| Compound | Symmetry | Case | Method | Remark | Result |
|---|---|---|---|---|---|
| PtV2S6 | C2/m | at 6 GPa | r2SCAN+D3(BJ) | - | atomic volume 16 Å³/atom |
| Mg2Hf7O16 | R-3 | - | r²SCAN | - | density 8.845 g/cm³; avg. NN distance r_NN 2.038 Å; a-axis length 6.273 Å; c-axis length 25.68 Å; avg. NN distance at the Mg site (8 neighbors) 2.459 Å |
| KTlGe2H6 | Pm | - | GGA-PBEsol | without LO-TO splitting | highest-frequency Γ mode without LO–TO splitting 1716 cm-1 |
| W2Si | P-31m | -2% biaxial strain in the (0001) plane | r²SCAN | - | reflectance at 589 nm 49.68 %; n at 589 nm 4.476; extinction coefficient at 589 nm 2.365; n at 193 nm 1.620; extinction coefficient at 193 nm 2.614 |